[DFT-PBEsol] δ-hafnium(III) nitride, point defect Mn_Hf, 12.5% Mn (remark: doubtful): density of states within about 0.4 eV of the Fermi energy = 0.288 states/eV per atom, net magnetic moment of the simulation cell (spin only) = 3.657 Bohr magnetons, maximum spin magnetic moment on a single atom = 3.704 Bohr magnetons
[DFT-r2SCAN] YbAg2Si2 [No. 139], point defect Pb_Ag, 1 in 10 (remark: doubtful): unit-cell parameter a = 4.204 Å, lattice parameter c = 10.80 Å